Simulation summary

* initially clean (10-10) surface of GaN after 2.0 N per nm² have each been replaced by 3 F, 0.99 nm² cell: RPBE//r2SCAN+rVV10 vacuum level offset between the modified and unmodified surfaces (modified minus unmodified), referenced to the bulk-like region of the slab 2.39 eV
* clean amorphous Al2O3 surface after O-to-S exchange at 2.7 sites per nm², 1.11 nm² cell: rev-vdW-DF2//r2SCAN+rVV10 (remark: a rebuilt layer, which a real surface needn't reach; one patch of a glass that a learned potential made) vacuum level offset between the modified and unmodified surfaces (modified minus unmodified), referenced to the bulk-like region of the slab 0.51 eV
* initially bare GaAs(110) surface at HBr coverage of 8.9 nm⁻², 1.35 nm² cell: HSE06//r2SCAN+rVV10 (remark: a rebuilt layer, which a real surface needn't reach; r2SCAN+rVV10 missed its lab check on level shifts) vacuum level offset between the modified and unmodified surfaces (modified minus unmodified), referenced to the bulk-like region of the slab 0.26 eV
* initially bare Ge(100), with buckled dimers (p(2×2)), after adsorbing 9.4 Cl per nm², 1.28 nm² cell: rev-vdW-DF2//r2SCAN+rVV10 (remark: a rebuilt layer, which a real surface needn't reach; r2SCAN+rVV10 missed its lab check on level shifts) vacuum level offset between the modified and unmodified surfaces (modified minus unmodified), referenced to the bulk-like region of the slab 1.51 eV
* AlN(0001), with OH on three in four of the top Al atoms and H2O on the rest, after adsorbing 4.0 HCl per nm², 1.00 nm² cell: RPBE//r2SCAN+rVV10 (remark: a rebuilt layer, which a real surface needn't reach; the polar slab has an unscreened field; the starting surface has a lower form) vacuum level offset between the modified and unmodified surfaces (modified minus unmodified), referenced to the bulk-like region of the slab 1.01 eV
* β-Si3N4(0001) with 6.0 OH and 6.0 NH per nm², after replacing 0.7 OH per nm² by Br, 1.50 nm² cell: RPBE//r2SCAN+rVV10 (remark: the starting surface has a lower form) vacuum level offset between the modified and unmodified surfaces (modified minus unmodified), referenced to the bulk-like region of the slab -0.05 eV
* (000-1) face of 4H-SiC with one H on each top C atom, after adsorbing 2.0 H atoms per nm², 0.98 nm² cell: RPBE//r2SCAN+rVV10 (remark: a rebuilt layer, which a real surface needn't reach; on the hexagonally stacked one of this polytype's two terraces; r2SCAN+rVV10 missed its lab check on level shifts) vacuum level offset between the modified and unmodified surfaces (modified minus unmodified), referenced to the bulk-like region of the slab 0.23 eV
* initially bare tetragonal SrTiO3(001), TiO2-ended, after replacing 5.0 O per nm² by S, 1.21 nm² cell: RPBE//r2SCAN+rVV10 (remark: a rebuilt layer, which a real surface needn't reach) vacuum level offset between the modified and unmodified surfaces (modified minus unmodified), referenced to the bulk-like region of the slab 0.88 eV
* bixbyite-type Y2O3(111) with 3.1 HBr per nm² adsorbed on the clean surface, 1.94 nm² cell: HSE06//r2SCAN+rVV10 (remark: a rebuilt layer, which a real surface needn't reach) vacuum level offset between the modified and unmodified surfaces (modified minus unmodified), referenced to the bulk-like region of the slab 0.45 eV
* initially unpassivated, dimerized silicon (100) in the buckled p(2×2) structure, after taking up 5.1 HCl per nm² by adsorption, 1.18 nm² cell: r2SCAN+rVV10 (remark: a rebuilt layer, which a real surface needn't reach; this method missed its lab check on level shifts) vacuum level offset between the modified and unmodified surfaces (modified minus unmodified), referenced to the bulk-like region of the slab 0.33 eV
* α-quartz SiO2(0001) with 9.7 F per nm², after replacing 2.8 O per nm² by 2 F each, 1.44 nm² cell: r2SCAN+rVV10 vacuum level offset between the modified and unmodified surfaces (modified minus unmodified), referenced to the bulk-like region of the slab 0.04 eV
* diamond(100)-(2×1), with one H on each dimer atom, after replacing 11.9 H per nm² by Cl, 1.01 nm² cell: RPBE//r2SCAN+rVV10 (remark: r2SCAN+rVV10 missed its lab check on level shifts) vacuum level offset between the modified and unmodified surfaces (modified minus unmodified), referenced to the bulk-like region of the slab 2.29 eV
* initially bare α-MoO3(010), after replacing 7.0 O per nm² by S, 1.29 nm² cell: RPBE//r2SCAN+rVV10 (remark: the slab may be too thin) vacuum level offset between the modified and unmodified surfaces (modified minus unmodified), referenced to the bulk-like region of the slab -0.87 eV